Relaxed structures from a DFT study of a Ge vacancy near the interface of HfO2/SiO2 on Si0.75Ge0.25(001) strained to Si

They can include metastable forms and reference structures, such as a clean host or a free molecule. Learned potentials proposed many of the starting structures, and made any amorphous part.

A periodic cell (Ge21H4Hf33O130Si100, net moment 2 μB), relaxed in r2SCAN:
288
Lattice="10.8885 0 0 0 10.8885 0 1.0626 -0.3853 38.1647" pbc="T T T"
O 2.841 2.767 0.093
O 8.321 8.119 0.133
Si 4.052 3.858 0.233
Si 9.48 9.261 0.207
Si 1.599 1.742 0.343
Si 2.022 7.058 0.3
Si 4.108 9.383 0.32
Si 7.213 6.969 0.416
Si 7.508 1.786 0.505
Si 9.164 3.54 0.528
Si 0.261 8.139 1.498
Ge 2.832 0.047 1.555
Si 5.682 2.768 1.618
Si 8.519 0.033 1.652
Ge 8.314 5.378 1.746
Si 3.07 5.495 1.651
Ge 5.623 8.169 1.684
Ge 0.075 2.702 1.825
Si 4.303 1.369 2.944
Ge 1.562 4.201 3.013
Si 9.818 6.801 2.962
Si 1.505 9.525 2.985
Ge 7.07 9.602 3.028
Si 6.921 4.081 3.145
Si 4.331 6.795 3.126
Si 9.768 1.217 3.236
Si 5.625 0.034 4.385
Ge 2.927 2.717 4.366
Si 8.353 2.69 4.435
Si 0.196 5.512 4.432
Si 2.9 8.203 4.368
Ge 8.528 8.217 4.446
Si 5.665 5.478 4.52
Si 0.21 10.718 4.565
Si 1.448 6.967 5.745
Si 1.555 1.334 5.784
Si 7.041 1.294 5.759
Si 4.247 4.116 5.765
Si 9.727 4.098 5.775
Si 7.065 6.857 5.811
Si 4.276 9.551 5.766
Si 10.87 8.371 7.012
Si 0.199 2.724 7.142
Ge 5.629 2.7 7.143
Ge 2.846 5.53 7.141
Ge 8.494 10.734 7.096
Si 2.945 0.044 7.157
Si 8.405 5.489 7.159
Si 5.657 8.2 7.152
Si 9.723 1.352 8.495
Si 1.518 4.119 8.522
Ge 6.991 4.134 8.523
Si 4.294 6.834 8.515
Si 9.725 6.904 8.501
Si 7.011 9.541 8.543
Ge 1.474 9.561 8.454
Si 4.275 1.377 8.571
Si 5.679 0.043 9.913
Si 11.029 0.018 9.901
Ge 8.337 2.702 9.926
Si 2.932 2.813 9.88
Si 5.608 5.48 9.925
Si 11.072 5.501 9.886
Ge 2.91 8.186 9.902
Si 8.34 8.187 9.931
Si 1.544 1.412 11.115
Si 9.685 4.146 11.234
Si 4.338 9.572 11.244
Si 4.292 4.124 11.34
Si 1.537 6.819 11.298
Si 6.966 6.832 11.271
Si 9.677 9.556 11.333
Si 6.985 1.352 11.381
Ge 2.944 0.122 12.493
Ge 11.042 2.69 12.512
Si 5.644 2.742 12.749
Si 2.955 5.546 12.683
Ge 8.312 5.478 12.678
Ge 5.651 8.198 12.718
Si 11.076 8.191 12.663
Si 8.321 -0.014 12.784
Ge 1.545 4.086 13.871
Si 1.628 9.605 13.856
Si 9.754 1.34 14.038
Si 4.273 1.34 14.065
Si 9.725 6.855 14.061
Si 6.967 4.106 14.153
Si 4.215 6.92 14.169
Ge 7.011 9.529 14.325
Si 2.623 2.514 15.218
Si 10.899 5.221 15.223
Si 0.528 0.188 15.279
Si 8.695 2.973 15.315
Si 3.236 8.779 15.339
Si 5.818 5.764 15.436
Si 5.037 10.424 15.389
Si 8.233 7.839 15.612
O 1.552 1.385 15.727
O 9.798 4.11 15.791
O 7.043 6.756 15.871
H 0.777 5.831 16.329
O 3.049 3.311 16.567
O 8.169 2.192 16.654
O 11.165 10.257 16.686
H 5.281 -0.039 16.798
O 2.449 8.659 16.809
O 5.098 5.42 16.861
O 8.877 8.075 17.111
Si 1.25 9.375 17.663
O 6.468 3.56 18.023
Si 2.581 3.385 18.113
Si 7.849 2.721 18.151
O 1.057 3.983 18.226
O 10.02 5.914 18.156
Si 5.304 4.658 18.264
Si 9.767 7.504 18.352
O 11.195 8.262 18.365
O 9.216 3.471 18.644
O 2.667 1.907 18.737
O 3.818 4.22 18.782
Si 10.491 4.494 18.802
O 1.937 10.275 18.821
O 7.432 1.513 19.119
O 5.939 5.576 19.44
Si 2.047 0.761 19.675
O 8.989 7.744 19.785
O 11.436 1.282 20.045
O 6.649 10.08 20.137
Si 7.514 0.556 20.407
O 10.715 4.735 20.375
O 9.109 0.264 20.595
O 2.91 0.57 21.024
Si 6.376 5.19 20.955
Si 10.373 1.036 21.212
O 7.82 4.532 21.228
Si 9.183 7.993 21.381
Hf 5.986 8.803 21.465
O 5.273 4.158 21.587
O 6.372 6.662 21.661
O 10.355 8.953 21.742
O 7.056 1.22 21.799
O 3.239 5.756 21.818
Hf 9.705 4.465 21.984
O 4.137 8.229 22.04
O 10.017 2.419 22.058
O 9.308 6.582 22.232
O 7.843 8.575 22.209
O 2.842 3.139 22.318
Si 3.878 4.364 22.345
O 1.538 7.695 22.307
O 11.027 0.28 22.492
Si 3.002 7.183 22.527
O 5.379 10.277 22.731
Hf 3.135 1.031 22.936
O 11.281 4.813 23.301
Hf 0.681 9.232 23.281
O 2.572 9.955 23.443
Hf 7.568 6.635 23.488
Hf 6.566 0.849 23.689
O 4.888 1.954 23.738
O 1.579 1.811 23.886
O 3.829 4.598 24.003
O 6.458 5.006 23.975
Hf 10.423 1.537 24.115
O 8.848 4.862 24.104
O 8.397 1.978 24.162
O 3.334 7.205 24.202
O 5.867 7.612 24.198
Hf 1.835 3.825 24.328
Hf 4.426 9.192 24.282
O 11.45 7.825 24.816
Hf 10.417 6.029 24.889
O 8.717 7.447 24.944
O 10.627 10.6 24.891
O 6.21 10.144 25.045
Hf 5.028 5.919 25.141
O 3.705 0.33 25.216
Hf 7.491 3.603 25.169
O 10.989 3.068 25.414
O 1.368 5.476 25.622
O 6.568 1.668 25.7
Hf 4.529 2.192 25.877
O 2.705 3.007 26.054
O 5.575 4.006 26.085
Hf 2.144 7.311 26.166
O 3.704 8.766 26.185
O 6.688 6.266 26.481
O 3.747 6.017 26.664
O 8.593 9.763 26.678
O 9.778 5.989 26.765
Hf 6.809 -0.251 26.911
Hf 8.287 7.579 26.94
Hf 10.512 10.415 26.947
O 1.447 0.77 27.008
O 1.27 9.113 27.026
O 7.984 3.75 27.062
Hf 3.01 10.467 27.063
O 9.914 1.447 27.19
Hf 0.928 2.709 27.314
O 4.68 0.884 27.509
O 6.484 8.811 27.714
Hf 6.498 4.908 28.049
O 1.932 6.895 28.227
O 9.961 7.936 28.179
O 7.255 1.126 28.345
O 10.378 3.907 28.359
Hf 8.865 2.488 28.535
O 2.231 3.781 28.476
O 4.895 3.661 28.611
Hf 3.367 5.464 28.65
O 8.012 6.164 28.706
Hf 9.944 5.848 28.909
O 5.212 6.382 29.004
O 2.762 9.711 29.025
O 10.61 10.326 29.031
Hf 0.822 8.504 29.135
Hf 5.587 1.871 29.362
O 0.913 1.86 29.508
Hf 5.754 8.322 29.547
O 7.289 3.461 29.561
O 5.398 10.478 29.818
O 3.717 1.499 30.054
O 11.057 6.929 30.272
O 9.265 1.869 30.429
Hf 2.346 2.962 30.359
O 2.892 5.104 30.537
O 7.37 8.197 30.526
Hf 10.889 0.481 30.743
Hf 3.594 10.354 30.679
O 9.528 4.654 30.899
O 4.394 8.463 31.047
O 0.91 9.353 31.044
O 5.842 2.492 31.397
Hf 7.918 3.233 31.553
O 1.935 0.848 31.762
O 1.046 3.678 31.815
Si 10.566 4.493 32.119
Si 7.7 8.396 32.096
O 3.496 3.373 32.228
O 7.062 4.918 32.23
Hf 11.154 7.86 32.3
O 9.872 0.083 32.435
O 2.384 7.203 32.417
O 9.162 7.835 32.359
O 7.452 9.944 32.469
Hf 2.505 5.175 32.618
Si 4.823 2.59 32.673
O 7.8 1.697 32.789
O 11.225 5.805 32.781
O 6.491 7.581 32.913
O 3.199 9.828 32.858
O 4.25 1.107 33.042
Si 8.399 0.236 33.081
O 4.714 5.934 33.098
Hf 4.044 7.942 33.118
Si 2.736 0.466 33.151
O 9.747 3.579 33.222
Si 6.364 5.928 33.247
O 5.432 3.305 34.008
O 11.185 8.708 34.093
O 1.916 0.771 34.472
O 2.431 5.181 34.58
O 8.255 0.05 34.705
O 7.175 5.824 34.66
Si 9.971 3.422 34.884
O 3.404 7.598 34.974
O 11.5 2.876 35.219
O 8.783 2.489 35.422
O 9.625 4.897 35.435
O 9.248 7.452 35.399
O 3.481 2.528 35.489
Si 5.108 2.782 35.536
Si 10.746 8.122 35.524
Si 1.947 1.951 35.595
Si 8.475 6.045 35.623
Si 2.431 6.433 35.601
Si 7.801 1.222 35.721
O 6.189 1.55 35.672
O 11.811 6.96 35.883
O 5.442 3.776 36.79
O 10.804 9.196 36.773
O 1.85 1.267 37.061
O 2.85 5.865 37.068
O 7.856 5.974 37.124
O 8.126 0.754 37.224
H 5.835 9.574 37.285
H 10.757 3.574 37.379
O 4.083 7.88 37.991

A periodic cell (Ge21H4Hf33O130Si100), relaxed in r2SCAN:
288
Lattice="10.8885 0 0 0 10.8885 0 1.0626 -0.3853 38.1647" pbc="T T T"
O 2.834 2.747 0.118
O 8.353 8.086 0.14
Si 4.053 3.83 0.245
Si 9.5 9.238 0.233
Si 2.044 7.052 0.325
Si 1.602 1.709 0.365
Si 7.234 6.949 0.429
Si 4.151 9.367 0.385
Si 7.524 1.733 0.549
Si 9.19 3.47 0.598
Si 0.271 8.13 1.547
Ge 2.826 0.021 1.588
Si 5.688 2.736 1.622
Si 3.071 5.467 1.659
Ge 5.684 8.155 1.746
Si 8.54 10.87 1.72
Ge 8.337 5.357 1.756
Ge 0.083 2.603 1.91
Si 4.303 1.351 2.949
Ge 1.559 4.174 3.009
Si 9.802 6.795 2.999
Si 1.502 9.52 3.04
Si 6.93 4.057 3.135
Si 4.344 6.769 3.115
Ge 7.155 9.535 3.153
Si 9.793 1.102 3.359
Si 5.619 0.013 4.386
Ge 2.94 2.719 4.372
Si 8.365 2.678 4.434
Si 0.2 5.494 4.427
Si 2.926 8.182 4.356
Si 5.652 5.443 4.511
Ge 8.633 8.183 4.682
Si 0.248 10.603 4.79
Si 6.96 1.365 5.732
Si 1.451 6.971 5.709
Si 1.589 1.359 5.796
Si 4.215 4.138 5.769
Si 9.719 4.1 5.774
Si 7.024 6.808 5.808
Si 4.265 9.55 5.77
Si 10.739 8.582 6.572
Ge 8.326 0.009 7.143
Si 0.205 2.744 7.133
Ge 2.816 5.563 7.134
Si 5.632 8.184 7.139
Si 2.949 0.056 7.167
Ge 5.585 2.746 7.158
Si 8.39 5.49 7.158
Si 9.728 7.024 8.336
Ge 1.383 9.547 8.312
Si 9.719 1.386 8.486
Ge 6.982 4.148 8.527
Si 1.499 4.151 8.515
Si 4.265 6.848 8.515
Si 6.967 9.538 8.531
Si 4.262 1.393 8.575
Si 11.016 0.007 9.849
Si 11.032 5.592 9.795
Ge 2.838 8.227 9.833
Si 5.657 0.065 9.912
Ge 8.315 2.723 9.93
Si 2.908 2.837 9.869
Si 5.589 5.5 9.916
Si 8.348 8.203 9.875
Si 1.52 1.415 11.076
Si 9.681 4.2 11.181
Si 6.964 6.857 11.235
Si 4.296 9.577 11.203
Si 4.278 4.138 11.326
Si 1.512 6.842 11.256
Si 9.663 9.57 11.298
Si 6.977 1.357 11.375
Ge 2.922 0.141 12.466
Ge 11.024 2.722 12.466
Si 2.931 5.569 12.648
Si 11.059 8.206 12.634
Si 5.631 2.757 12.732
Ge 8.299 5.501 12.652
Ge 5.63 8.217 12.682
Si 8.315 -0.006 12.765
Ge 1.53 4.103 13.84
Si 1.61 9.62 13.828
Si 4.255 1.354 14.037
Si 9.743 1.364 14.005
Si 9.712 6.875 14.04
Si 6.958 4.123 14.129
Si 4.199 6.932 14.14
Ge 6.995 9.543 14.301
Si 2.609 2.533 15.194
Si 10.886 5.237 15.198
Si 0.514 0.208 15.252
Si 8.684 2.988 15.296
Si 3.22 8.794 15.311
Si 5.803 5.777 15.416
Si 5.02 10.44 15.361
Si 8.219 7.854 15.597
O 1.538 1.405 15.7
O 9.785 4.128 15.77
O 7.023 6.775 15.846
H 0.765 5.845 16.305
O 3.035 3.323 16.547
O 8.165 2.204 16.636
O 11.153 10.278 16.661
H 5.26 -0.02 16.77
O 5.098 5.427 16.847
O 2.434 8.677 16.782
O 8.858 8.08 17.101
Si 1.237 9.394 17.639
O 6.462 3.562 18.011
Si 7.846 2.727 18.137
Si 2.573 3.397 18.096
O 1.051 3.999 18.213
O 10.016 5.928 18.151
Si 5.302 4.664 18.25
Si 9.756 7.517 18.341
O 11.181 8.283 18.342
O 9.211 3.483 18.627
O 2.655 1.92 18.723
O 3.814 4.228 18.764
Si 10.485 4.505 18.794
O 1.926 10.29 18.799
O 7.439 1.519 19.11
O 5.937 5.575 19.433
Si 2.039 0.772 19.662
O 8.988 7.759 19.78
O 11.428 1.288 20.04
O 6.645 10.089 20.135
Si 7.511 0.566 20.403
O 10.709 4.737 20.368
O 9.104 0.268 20.601
Si 6.375 5.192 20.95
O 2.904 0.578 21.011
Si 10.371 1.04 21.212
O 7.819 4.534 21.224
Si 9.181 7.999 21.378
Hf 5.985 8.808 21.462
O 5.271 4.163 21.584
O 6.371 6.664 21.656
O 10.353 8.955 21.747
O 7.048 1.232 21.794
O 3.239 5.761 21.82
Hf 9.704 4.47 21.982
O 4.138 8.232 22.044
O 10.016 2.423 22.058
O 9.303 6.584 22.226
O 7.841 8.579 22.206
O 2.842 3.143 22.315
Si 3.878 4.368 22.345
O 1.539 7.7 22.31
O 11.029 0.284 22.49
Si 3.002 7.186 22.531
O 5.38 10.28 22.73
Hf 3.132 1.034 22.924
O 11.28 4.814 23.302
Hf 0.681 9.236 23.283
O 2.574 9.961 23.44
Hf 7.566 6.636 23.486
Hf 6.565 0.853 23.686
O 4.882 1.951 23.738
O 1.583 1.814 23.885
O 3.829 4.6 24.004
O 6.459 5.007 23.979
Hf 10.425 1.541 24.115
O 8.848 4.863 24.103
O 8.398 1.979 24.163
O 3.334 7.207 24.206
O 5.868 7.612 24.201
Hf 1.836 3.827 24.33
Hf 4.427 9.196 24.286
O 11.45 7.827 24.819
Hf 10.417 6.03 24.892
O 8.715 7.445 24.945
O 10.632 10.605 24.894
O 6.214 10.146 25.044
Hf 5.028 5.919 25.147
O 3.708 0.325 25.224
Hf 7.491 3.604 25.174
O 10.991 3.067 25.418
O 1.367 5.477 25.624
O 6.567 1.67 25.697
Hf 4.527 2.189 25.878
O 2.705 3.009 26.057
O 5.574 4.005 26.089
Hf 2.145 7.311 26.172
O 3.706 8.764 26.19
O 6.689 6.265 26.489
O 3.746 6.015 26.67
O 8.6 9.761 26.681
O 9.778 5.989 26.769
Hf 6.816 -0.252 26.91
Hf 8.291 7.576 26.944
O 1.452 0.77 27.017
O 1.272 9.112 27.033
Hf 10.518 10.417 26.951
O 7.984 3.748 27.068
Hf 3.015 10.464 27.071
O 9.919 1.447 27.198
Hf 0.931 2.709 27.319
O 4.682 0.886 27.515
O 6.488 8.815 27.72
Hf 6.5 4.907 28.057
O 1.932 6.893 28.233
O 9.963 7.931 28.188
O 7.257 1.126 28.345
O 10.379 3.907 28.366
Hf 8.867 2.486 28.543
O 2.234 3.78 28.484
O 4.898 3.663 28.622
Hf 3.369 5.463 28.659
O 8.014 6.161 28.715
Hf 9.947 5.847 28.918
O 5.214 6.385 29.011
O 2.765 9.709 29.034
O 10.614 10.323 29.035
Hf 0.824 8.501 29.144
Hf 5.59 1.869 29.368
O 0.914 1.861 29.519
O 7.292 3.459 29.57
Hf 5.76 8.324 29.554
O 5.401 10.479 29.826
O 3.719 1.499 30.062
O 11.06 6.925 30.281
O 9.264 1.862 30.435
Hf 2.348 2.961 30.37
O 2.894 5.101 30.547
O 7.375 8.201 30.537
Hf 10.891 0.477 30.75
Hf 3.597 10.354 30.689
O 9.536 4.643 30.921
O 4.402 8.464 31.058
O 0.912 9.349 31.052
O 5.85 2.477 31.407
Hf 7.923 3.226 31.563
O 1.936 0.845 31.772
O 1.055 3.674 31.835
Si 10.574 4.487 32.142
Si 7.707 8.395 32.106
O 3.509 3.371 32.237
O 7.064 4.909 32.239
Hf 11.161 7.857 32.314
O 9.88 0.081 32.444
O 2.392 7.198 32.428
O 9.169 7.832 32.366
O 7.46 9.942 32.487
Hf 2.515 5.17 32.633
Si 4.831 2.578 32.683
O 7.813 1.696 32.808
O 11.233 5.804 32.796
O 6.5 7.576 32.923
O 3.195 9.82 32.866
O 4.25 1.096 33.047
Si 8.41 0.234 33.098
O 4.723 5.93 33.113
Hf 4.052 7.94 33.127
Si 2.734 0.459 33.161
O 9.761 3.579 33.254
Si 6.374 5.923 33.257
O 5.444 3.279 34.023
O 11.186 8.708 34.107
O 1.917 0.762 34.485
O 2.447 5.18 34.595
O 8.275 0.042 34.721
O 7.191 5.814 34.667
Si 9.985 3.417 34.914
O 3.413 7.603 34.985
O 11.517 2.873 35.246
O 9.255 7.446 35.413
O 3.496 2.499 35.508
O 8.806 2.473 35.456
O 9.633 4.887 35.476
Si 10.752 8.119 35.54
Si 1.957 1.937 35.616
Si 5.124 2.757 35.552
Si 8.482 6.039 35.641
Si 2.441 6.437 35.612
O 6.215 1.536 35.705
Si 7.829 1.203 35.753
O 11.818 6.954 35.887
O 5.442 3.755 36.805
O 10.819 9.185 36.797
O 1.853 1.252 37.082
O 2.86 5.883 37.084
O 7.847 5.979 37.135
O 8.166 0.718 37.251
H 10.811 3.462 37.446
H 5.864 9.576 37.352
O 4.142 7.851 38.045

A periodic cell (Ge21H4Hf33O130Si100, charge -2), relaxed in r2SCAN:
288
Lattice="10.8885 0 0 0 10.8885 0 1.0626 -0.3853 38.1647" pbc="T T T"
O 2.821 2.816 0.066
O 8.275 8.178 0.116
Si 9.436 9.317 0.247
Si 4.022 3.914 0.267
Si 1.968 7.116 0.341
Si 4.032 9.44 0.325
Si 1.572 1.81 0.379
Si 7.172 7.029 0.446
Si 7.477 1.844 0.535
Si 9.116 3.612 0.524
Si 0.21 8.193 1.544
Ge 2.793 0.107 1.591
Si 5.648 2.817 1.644
Si 8.464 0.089 1.695
Si 3.038 5.565 1.684
Ge 5.55 8.232 1.677
Ge 0.05 2.831 1.818
Ge 8.281 5.438 1.767
Si 4.264 1.431 2.986
Si 9.775 6.843 3.008
Si 1.487 9.572 3.026
Ge 1.526 4.304 3.078
Ge 6.958 9.661 3.052
Si 9.75 1.337 3.206
Si 6.889 4.139 3.167
Si 4.295 6.866 3.172
Ge 2.909 2.797 4.396
Ge 8.366 8.198 4.398
Si 0.224 0 4.524
Si 5.525 0.084 4.472
Si 8.325 2.759 4.452
Si 0.182 5.633 4.535
Si 2.869 8.257 4.454
Si 5.623 5.519 4.552
Si 1.587 1.418 5.835
Si 6.952 1.414 5.781
Si 4.224 4.171 5.831
Si 9.707 4.158 5.8
Si 9.725 9.523 5.824
Si 6.995 6.877 5.877
Si 1.504 7.019 5.923
Si 4.15 9.625 5.921
Ge 8.347 0.035 7.143
Si 11.074 2.768 7.148
Ge 5.591 2.755 7.166
Si 8.401 5.521 7.204
Ge 2.87 5.552 7.215
Si 5.602 8.246 7.22
Si 2.735 0.066 7.384
Ge 0.225 8.445 7.442
Si 9.987 1.15 8.473
Si 4.283 1.382 8.586
Si 1.547 4.098 8.567
Ge 7.043 4.091 8.556
Si 9.742 6.846 8.607
Si 4.224 6.927 8.619
Si 7.027 9.543 8.588
Si 0.96 10.36 9.115
Si 5.681 0.016 9.939
Ge 8.486 2.553 9.891
Si 2.962 2.774 9.927
Si 11.107 5.457 9.949
Ge 2.743 8.412 9.933
Si 5.629 5.482 9.951
Si 8.397 8.193 9.983
Si 1.597 1.127 10.878
Si 9.75 4.032 11.235
Si 9.896 9.579 11.183
Si 4.341 4.092 11.348
Si 1.593 6.815 11.322
Si 7.027 6.795 11.279
Si 4.384 9.5 11.287
Si 7.064 1.283 11.372
Ge 11.102 2.451 12.361
Ge 2.993 0.082 12.484
Si 5.71 2.687 12.729
Ge 8.382 5.405 12.665
Si 2.991 5.493 12.68
Ge 5.711 8.13 12.741
Si 11.081 8.15 12.656
Si 8.435 10.755 12.697
Ge 1.569 3.927 13.74
Si 1.67 9.548 13.846
Si 9.802 1.242 13.998
Si 4.332 1.291 14.055
Si 7.018 4.053 14.14
Si 9.787 6.78 14.07
Si 4.249 6.86 14.177
Ge 7.093 9.477 14.302
Si 10.956 5.084 15.141
Si 2.665 2.452 15.18
Si 0.584 0.136 15.265
Si 8.749 2.895 15.27
Si 3.287 8.737 15.329
Si 5.871 5.716 15.421
Si 5.103 10.366 15.366
Si 8.276 7.775 15.595
O 1.607 1.33 15.747
O 9.86 4.006 15.798
O 7.085 6.7 15.916
H 0.898 5.634 16.243
O 3.057 3.289 16.537
O 8.214 2.134 16.639
O 11.213 10.227 16.704
H 5.324 -0.094 16.783
O 2.512 8.629 16.83
O 5.145 5.356 16.857
O 8.912 8.039 17.12
Si 1.3 9.335 17.652
Si 7.896 2.67 18.118
Si 2.615 3.34 18.077
O 6.504 3.496 18.057
Si 5.338 4.598 18.245
O 10.074 5.882 18.152
O 1.096 3.933 18.258
Si 9.817 7.473 18.33
O 11.244 8.228 18.381
O 2.697 1.864 18.722
O 9.244 3.437 18.653
O 3.855 4.158 18.777
Si 10.524 4.455 18.778
O 1.965 10.223 18.854
O 7.507 1.464 19.114
O 5.957 5.52 19.445
Si 2.071 0.728 19.655
O 9.048 7.702 19.794
O 0.571 1.257 20.047
O 6.681 10.057 20.153
Si 7.548 0.535 20.409
O 10.722 4.701 20.369
O 9.134 0.229 20.655
O 2.924 0.569 21.028
Si 6.377 5.153 20.957
Si 10.411 1.015 21.22
O 7.823 4.516 21.279
Si 9.209 7.961 21.38
Hf 6.002 8.77 21.452
O 5.275 4.129 21.61
O 6.36 6.627 21.668
O 7.064 1.212 21.794
O 3.25 5.747 21.837
O 10.347 8.943 21.796
Hf 9.727 4.447 21.969
O 10.045 2.396 22.074
O 4.148 8.221 22.065
O 7.851 8.523 22.2
O 2.83 3.137 22.335
O 9.338 6.557 22.253
O 1.548 7.687 22.326
Si 3.88 4.35 22.358
O 11.088 0.275 22.502
Si 3.012 7.173 22.542
O 5.423 10.241 22.734
Hf 3.123 1.027 22.928
O 11.284 4.8 23.316
Hf 0.696 9.227 23.299
Hf 7.576 6.603 23.476
O 2.596 9.946 23.456
Hf 6.573 0.841 23.677
O 4.885 1.929 23.73
O 1.591 1.81 23.918
O 3.835 4.58 24.02
O 6.459 4.986 23.996
Hf 10.435 1.535 24.117
O 8.852 4.85 24.129
O 8.405 1.966 24.171
O 3.341 7.19 24.218
O 5.878 7.591 24.208
Hf 1.837 3.822 24.347
Hf 4.446 9.178 24.283
O 11.454 7.825 24.835
Hf 10.417 6.028 24.892
O 8.709 7.437 24.944
O 10.629 10.599 24.903
O 6.211 10.143 25.057
O 3.706 0.329 25.238
Hf 7.498 3.593 25.182
Hf 5.033 5.911 25.156
O 10.989 3.06 25.432
O 1.366 5.475 25.635
O 6.567 1.667 25.698
Hf 4.527 2.186 25.872
O 2.708 3.008 26.078
O 5.579 4.001 26.11
Hf 2.148 7.31 26.182
O 3.706 8.765 26.192
O 6.682 6.275 26.5
O 3.748 6.014 26.679
O 8.594 9.766 26.684
O 9.779 5.999 26.771
Hf 6.814 -0.238 26.917
Hf 8.29 7.58 26.941
O 1.447 0.77 27.024
O 1.276 9.119 27.039
Hf 10.514 10.416 26.962
O 7.985 3.757 27.076
Hf 3.015 10.468 27.071
O 9.913 1.447 27.213
Hf 0.931 2.71 27.334
O 4.681 0.9 27.521
O 6.473 8.835 27.728
Hf 6.499 4.917 28.064
O 1.938 6.905 28.241
O 9.966 7.951 28.18
O 7.25 1.141 28.355
O 10.379 3.917 28.367
O 2.227 3.795 28.493
Hf 8.866 2.498 28.552
O 4.892 3.689 28.643
Hf 3.374 5.471 28.672
O 8.016 6.177 28.713
Hf 9.948 5.86 28.92
O 5.215 6.402 29.019
O 2.766 9.725 29.042
O 10.609 10.335 29.045
Hf 0.825 8.514 29.154
Hf 5.582 1.886 29.382
O 0.91 1.872 29.518
O 7.289 3.475 29.574
Hf 5.743 8.345 29.561
O 5.397 10.511 29.845
O 3.708 1.522 30.062
O 11.056 6.943 30.278
O 9.267 1.887 30.442
Hf 2.336 2.982 30.38
O 7.36 8.218 30.534
O 2.884 5.122 30.553
Hf 3.589 10.379 30.701
Hf 10.884 0.495 30.761
O 9.525 4.679 30.898
O 4.386 8.489 31.06
O 0.903 9.369 31.06
O 5.828 2.525 31.409
Hf 7.912 3.26 31.573
O 1.926 0.869 31.774
O 1.031 3.698 31.827
Si 10.553 4.517 32.128
Si 7.692 8.411 32.106
O 3.481 3.393 32.244
O 7.05 4.944 32.237
Hf 11.148 7.886 32.335
O 9.86 0.104 32.447
O 2.374 7.225 32.43
O 9.155 7.847 32.354
O 7.45 9.958 32.481
Hf 2.494 5.196 32.648
Si 4.813 2.617 32.694
O 7.783 1.709 32.778
O 11.215 5.827 32.789
O 6.48 7.6 32.918
O 3.186 9.851 32.87
O 4.242 1.125 33.037
Si 8.387 0.257 33.101
O 4.701 5.957 33.107
Hf 4.031 7.964 33.146
Si 2.726 0.492 33.17
O 9.719 3.608 33.218
Si 6.353 5.948 33.264
O 5.42 3.336 34.021
O 11.154 8.749 34.106
O 1.903 0.8 34.483
O 2.419 5.221 34.597
O 8.23 0.085 34.717
O 7.159 5.853 34.672
Si 9.947 3.455 34.897
O 3.386 7.624 34.983
O 11.48 2.905 35.197
O 8.747 2.524 35.4
O 9.605 4.939 35.418
O 9.223 7.49 35.392
O 3.459 2.568 35.469
Si 1.928 1.986 35.614
Si 5.087 2.823 35.565
Si 8.456 6.083 35.649
Si 2.408 6.468 35.637
Si 10.716 8.168 35.553
Si 7.775 1.258 35.744
O 6.162 1.583 35.672
O 11.783 6.994 35.866
O 5.421 3.824 36.799
O 10.781 9.236 36.791
O 1.828 1.315 37.072
O 2.811 5.907 37.097
O 7.84 6.013 37.138
O 8.111 0.804 37.236
H 10.649 3.633 37.346
H 5.747 9.623 37.275
O 3.981 7.961 37.979
